Relaxed structures from a DFT study of an extra He atom in amorphous WN

They can include metastable forms, forms that only their symmetry keeps from distorting, and reference structures, such as a clean host or a free molecule. Many lattices were held, and may come from another functional. Learned potentials proposed many of the starting structures, and made any amorphous part.

A cell of the glass with one added He atom (1 He, 56 N and 56 W atoms), relaxed in r2SCAN:
113
Lattice="10.7631 -0.1921 -0.2054 -0.1986 11.3074 0.1342 -0.212 0.1463 10.7137" pbc="T T T"
N 4.529 7.944 0.022
W 7.735 11.047 0.07
W 0.342 10.452 0.179
W 2.945 -0.026 0.395
W 8.735 8.171 0.468
N 9.782 0.168 0.643
W 6.288 7.067 0.623
N 6.811 9.197 0.647
N 2.571 6.217 0.826
N 7.623 1.646 0.924
N 8.894 4.132 0.947
W 5.16 4.386 0.935
W 2.905 2.67 1.046
W 0.718 7.003 1.198
W 0.411 1.576 1.526
W 5.946 0.718 1.628
N -0.184 8.974 1.551
W 3.541 7.746 1.731
N 1.586 4.031 1.766
N 6.711 5.441 1.85
N 3.488 9.806 1.82
N 3.949 1.109 1.893
W 7.348 3.417 1.998
W 10.494 4.5 2.056
N 1.241 11.185 2.096
N 9.963 6.423 2.413
W 8.54 0.761 2.63
W 6.982 9.752 2.553
N 10.25 2.396 2.732
W 2.94 5.16 2.68
W 1.613 9.216 2.66
W 5.325 6.339 3.168
W 4.552 2.562 3.313
W 7.918 6.467 3.298
W 9.729 8.361 3.296
N 8.814 10.15 3.442
W 2.469 0.86 3.458
N 4.484 8.044 3.568
W 4.442 10.096 3.628
N 7.662 2.276 3.725
N 4.616 4.517 3.726
W 1.463 3.207 3.763
N 0.837 7.968 4.223
W 9.351 3.264 4.445
W 6.416 0.668 4.482
N 4.328 0.783 4.55
W 0.235 5.968 4.505
N 2.703 9.503 4.456
W 2.791 7.392 4.607
N 6.216 9.913 4.56
W 6.527 3.863 4.676
N 1.177 0.074 4.822
N 6.586 6.023 4.781
N 9.073 7.136 4.876
W 7.936 8.932 5.016
W 9.684 10.963 5.078
W 3.248 4.647 5.253
N 10.065 1.665 5.529
W 1.02 9.459 5.601
N 1.713 3.498 5.837
N 10.082 4.665 5.784
N 1.915 6.072 5.936
W 1.301 1.619 6.074
N 7.904 3.372 6.081
N 5.039 4.183 6.146
N 7.71 0.405 6.197
W 4.507 2.18 6.179
N 4.338 7.538 6.166
W 5.604 6.031 6.572
W 9.501 6.456 6.739
N 0.008 8.279 7.02
N 7.772 8.96 6.977
N 2.388 9.729 6.988
W 6.956 2.003 7.141
W 0.983 4.881 7.226
W 9.475 0.908 7.312
N 2.823 1.215 7.323
N 7.532 6.112 7.393
W 3.806 8.679 7.513
W 9.028 3.979 7.697
N 5.023 10.267 7.776
W 9.758 9.547 7.869
N 10.333 2.641 8.025
W 7.033 10.523 8.071
N 5.241 2.576 8.164
N 4.429 5.426 8.345
W 4.509 0.672 8.512
N 2.481 7.474 8.458
W 1.546 10.808 8.477
N 2.099 3.87 8.582
W 7.263 7.838 8.565
N 7.959 0.931 8.761
W 0.436 7.315 8.814
W 1.274 1.969 8.891
N -0.127 0.184 8.968
N -0.056 5.241 9.025
W 6.299 5.444 9.061
N 7.637 3.885 9.204
W 3.977 3.733 9.418
N 0.552 9.254 9.427
N 8.329 9.455 9.421
N 3.208 10.408 9.604
W 3.514 6.555 9.707
W 5.141 9.697 9.834
N 3.133 1.832 9.958
W 6.35 2.548 9.986
W 9.138 5.252 10.067
He 9.234 2.384 10.156
N 7.678 6.614 10.207
N 9.979 7.142 10.248
N 5.659 0.493 10.277
W 1.426 4.856 10.4
N 0.771 2.825 10.673

A cell of the glass with one added He atom (1 He, 56 N and 56 W atoms), relaxed in r2SCAN:
113
Lattice="10.777 0.154 -0.0332 0.161 11.4438 -0.1716 -0.0337 -0.1687 10.7485" pbc="T T T"
N 3.738 0.213 0.006
W 5.653 0.574 0.112
W 6.204 4.566 0.229
N 3.099 2.966 0.375
N 0.757 1.131 0.526
N 8.041 1.064 0.466
W 2.285 11.116 0.502
N 5.789 2.534 0.563
W 0.569 5.975 0.581
N 9.807 7.603 0.589
W 4.676 7.115 0.759
W 7.891 10.567 0.953
N 9.401 3.04 1.109
W 8.107 6.778 1.448
N 2.16 9.222 1.393
W 9.767 0.927 1.54
N 1.029 4.218 1.55
N 9.964 10.341 1.464
N 5.863 10.864 1.665
W 4.346 3.49 1.835
N 6.164 5.942 1.849
N 7.428 8.66 1.765
W 7.411 2.425 1.86
W 1.826 2.348 2.006
N 3.659 5.53 2.002
W 0.287 8.436 1.99
N 9.385 5.458 2.211
W 2.812 7.52 2.439
W 5.517 8.971 2.428
N 2.403 0.35 2.467
N 0.929 6.606 2.595
W 10.393 3.786 2.859
N 0.127 1.622 3.138
N 5.462 2.332 3.151
W 7.528 5.12 3.192
W 2.04 4.853 3.262
W 2.324 10.127 3.328
W 6.57 0.426 3.454
W 4.893 6.042 3.545
W 9.348 10.474 3.497
N 8.278 3.27 3.566
N 0.517 9.524 3.768
N 4.409 10.088 3.753
W 8.021 8.058 3.917
W 10.245 6.165 3.994
N 5.957 7.795 4.193
N 7.515 10.045 4.171
W 9.173 1.534 4.303
W 4.049 3.481 4.511
N 5.843 4.599 4.635
N 8.244 6.131 4.674
W 3.962 8.278 4.667
W 1.461 2.008 4.78
W 6.708 2.685 4.881
N 1.199 5.693 4.981
N 2.143 11.35 4.977
W 10.445 8.658 5.271
W 4.062 0.024 5.355
N 5.849 0.957 5.36
N 3.339 1.938 5.5
W 7.618 11.308 5.777
N 10.458 1.786 5.877
W 0.14 4.106 5.904
N 4.536 6.586 5.937
N 2.428 7.927 5.996
W 10.188 11.143 6.208
W 2.653 5.852 6.265
W 6.251 7.791 6.372
W 2.303 9.864 6.378
W 9.016 6.252 6.519
W 5.267 4.622 6.662
N 6.736 3.138 6.8
N 9.212 4.229 6.754
N 6.774 9.729 6.777
W 8.718 2.275 6.949
N 6.854 5.952 6.952
N 10.369 7.628 7.044
W 2.479 2.848 7.198
W 5.019 10.57 7.332
N 1.506 4.513 7.439
W 8.625 8.98 7.401
N 1.039 10.931 7.467
W 3.912 7.744 7.731
N 7.402 0.975 7.786
N 4.308 3.158 8.047
N 3.48 9.725 7.989
W 0.404 9.041 8.125
N 4.123 5.665 8.162
N 1.723 1.656 8.488
W 6.18 2.455 8.511
W 0.735 6.093 8.471
N 7.273 7.889 8.513
N 1.913 7.69 8.556
N 5.055 0.721 8.772
W 6.019 6.272 8.801
N 9.696 1.984 8.934
W 0.299 0.288 9.31
W 8.946 6.994 9.349
W 8.386 0.181 9.385
W 3.439 1.759 9.462
N 7.432 3.548 9.615
N 4.846 7.801 9.645
W 3.812 4.317 9.74
N 10.102 5.178 9.769
N 6.879 10.404 9.846
He 0.898 3.222 10.006
N 1.034 9.873 9.961
W 9.224 3.442 10.058
N 2.123 5.561 10.077
W 9.887 9.292 10.272
N 7.309 6.2 10.358
W 6.718 8.408 10.423
W 2.018 7.725 10.532

A cell of the glass with one added He atom (1 He, 56 N and 56 W atoms), relaxed in r2SCAN:
113
Lattice="10.777 0.154 -0.0332 0.161 11.4438 -0.1716 -0.0337 -0.1687 10.7485" pbc="T T T"
N 3.727 0.353 0.13
W 6.184 4.514 0.103
W 5.639 0.622 0.171
N 3.063 3.019 0.366
W 2.241 11.213 0.517
N 7.972 0.957 0.573
N 0.684 1.215 0.553
N 5.785 2.557 0.616
W 0.56 5.977 0.564
N 9.837 7.659 0.553
W 5.017 7.213 0.789
W 7.892 10.437 1.017
N 9.312 3.013 1.127
W 8.018 7.223 1.291
N 2.275 9.23 1.346
N 0.958 4.216 1.503
N 9.96 10.327 1.5
W 9.739 0.926 1.561
N 5.871 10.894 1.683
N 6.195 5.927 1.75
W 7.379 2.459 1.926
W 4.313 3.514 1.86
W 1.819 2.398 1.99
W 0.393 8.453 1.973
N 3.603 5.468 2.056
N 9.207 5.593 2.057
W 2.9 7.456 2.325
N 7.687 8.815 2.337
W 5.658 9.043 2.432
N 2.316 0.392 2.529
N 0.92 6.618 2.568
W 10.284 3.848 2.811
N 0.071 1.72 3.112
W 7.557 5.203 3.087
N 5.469 2.337 3.176
W 2.002 4.816 3.255
W 2.324 10.109 3.296
W 6.596 0.411 3.524
W 4.953 6.03 3.538
W 9.379 10.484 3.545
N 8.248 3.353 3.596
N 4.376 10.033 3.716
N 0.53 9.488 3.787
W 10.237 6.135 3.952
W 8.073 8.112 4.205
W 9.141 1.55 4.297
N 5.951 7.822 4.252
N 7.545 10.135 4.326
W 4.002 3.472 4.531
N 5.802 4.557 4.63
W 3.925 8.24 4.613
W 1.444 1.944 4.75
N 8.243 6.061 4.666
W 6.689 2.667 4.896
N 1.169 5.663 4.964
N 2.117 11.304 4.982
W 4.066 -0.013 5.337
W 10.473 8.598 5.29
N 5.836 0.931 5.415
N 3.322 1.888 5.474
N 10.431 1.858 5.887
W 0.112 4.054 5.867
N 4.551 6.541 5.897
W 7.685 11.373 5.896
N 2.437 7.888 5.973
W 2.668 5.792 6.198
W 10.275 11.205 6.179
W 6.252 7.761 6.348
W 2.297 9.829 6.368
W 9.03 6.19 6.49
W 5.26 4.588 6.636
N 6.72 3.112 6.823
N 9.202 4.201 6.786
N 6.754 9.742 6.834
N 6.875 5.896 6.871
W 8.74 2.279 7.034
W 2.446 2.836 7.136
N 10.382 7.57 7.093
W 8.649 9.003 7.263
W 4.997 10.544 7.329
N 1.478 4.505 7.386
N 1.082 10.923 7.493
W 3.915 7.664 7.682
N 7.406 1 7.887
N 4.227 3.137 8.027
N 3.491 9.652 7.98
N 4.111 5.614 8.116
W 0.413 9.044 8.142
N 7.361 7.788 8.376
N 1.655 1.734 8.494
W 6.072 2.417 8.525
W 0.733 6.059 8.471
N 1.912 7.675 8.544
W 6.087 6.139 8.74
N 4.989 0.686 8.791
N 9.666 1.984 8.991
W 0.323 0.333 9.323
W 8.984 6.955 9.326
W 8.403 0.18 9.445
W 3.372 1.765 9.479
N 7.429 3.414 9.549
N 4.934 7.646 9.554
W 3.794 4.315 9.722
N 10.144 5.148 9.758
N 6.857 10.474 9.866
W 6.695 8.564 10.046
N 1.042 9.931 9.971
W 9.197 3.454 10.088
N 2.148 5.586 10.077
N 7.379 6.011 10.291
W 9.927 9.314 10.299
He 4.054 9.472 10.334
W 2.003 7.714 10.519

A cell of the glass with one added He atom (1 He, 56 N and 56 W atoms), relaxed in r2SCAN:
113
Lattice="10.855 -0.295 0.011 -0.2928 10.752 -0.0325 0.0084 -0.0346 11.2535" pbc="T T T"
W 1.935 2.911 0.079
W 8.263 7.74 0.094
N 1.207 10.317 0.349
N 6.892 9.172 0.384
W 4.697 3.597 0.636
N 6.138 2.091 0.832
W 5.433 8.021 0.95
W 10.255 9.23 1.046
N 0.326 2.014 1.142
N 0.656 7.309 1.071
N 3.414 1.993 1.238
N 8.66 3.042 1.342
W 1.092 5.314 1.311
W 6.416 5.664 1.306
W 6.467 0.127 1.405
N 3.518 7.45 1.415
N 8.345 5.882 1.533
W 9.255 1.098 1.874
N 8.605 8.387 2.096
N 5.348 4.259 2.434
W 9.884 6.886 2.402
W 1.924 7.913 2.49
W 9.496 4.268 2.621
W 3.662 5.63 2.551
W 7.064 2.634 2.734
N 6.088 7.726 2.79
W 0.899 2.869 2.853
N 2.153 4.437 2.871
N 0.2 9.096 2.903
W 3.851 0.824 2.979
N 3.143 9.593 2.958
N 1.824 1.071 3.22
N 5.99 0.891 3.253
W 5.211 9.528 3.433
W 0.078 0.217 3.789
N 7.975 4.213 3.927
W 7.567 8.2 3.926
W 1.004 5.844 4.02
W 7.924 0.466 4.17
N 10.688 3.695 4.154
N 3.971 2.432 4.423
N 4.656 5.875 4.353
N 9.013 9.536 4.392
W 5.212 3.919 4.484
N 1.694 7.788 4.538
W 10.51 8.021 4.823
W 2.904 9.381 4.941
N 6.474 9.64 5.048
W 2.345 1.214 5.24
W 8.723 5.827 5.16
W 3.292 6.623 5.397
W 7.63 2.862 5.519
N 7.251 7.021 5.515
W 10.282 2.256 5.576
N 2.004 5.108 5.63
N 0.532 0.839 5.79
N 10.646 6.151 5.797
W 3.069 3.467 6.001
N 6.261 4.36 6.13
N 8.592 1.121 6.193
W 9.547 10.205 6.195
N 9.155 4.105 6.342
W 5.055 9.603 6.417
N 3.516 -0.044 6.454
N 6.11 1.921 6.592
W 0.418 4.614 6.741
N 0.184 9.237 6.862
W 6.151 6.199 6.967
N 4.147 5.736 7.057
N 2.421 7.868 7.057
W 7.149 0.428 7.621
W 4.499 1.448 7.636
N -0.029 2.677 7.595
N 5.439 8.226 7.743
N 8.378 9.694 7.721
N 2.104 3.889 7.835
W 0.489 7.366 7.78
N 9.305 7.346 7.932
W 6.587 3.421 8.001
W 1.994 9.728 7.958
W 8.547 5.431 8.149
W 4 4.205 8.534
N 10.659 5.09 8.524
W 7.514 7.928 8.482
W 1.769 1.951 8.567
W 3.667 7.045 8.573
N 0.692 0.186 8.848
W 10.05 9.087 8.895
N 3.334 0.447 9.077
N 8.343 3.627 9.063
N 5.067 2.658 9.2
W 4.582 9.513 9.247
W 10.269 3.068 9.381
N 6.618 10.276 9.358
W 1.62 5.157 9.506
N 2.715 8.718 9.597
W 6.085 5.943 9.81
N 8.048 6.381 9.822
N 9.35 1.443 9.934
W 5.992 1.174 10.104
N 4.846 7.543 10.195
W 1.269 7.632 10.315
N 3.285 4.147 10.482
N 10.216 8.027 10.566
W 8.447 -0.165 10.831
W 0.191 0.952 10.752
W 7.865 2.732 10.818
N 0.432 4.266 10.932
He 9.776 5.54 10.883
N 6.47 4.288 10.994
W 3.016 0.497 11.07
W 3.685 6.067 11.152
N 4.623 10.533 11.196
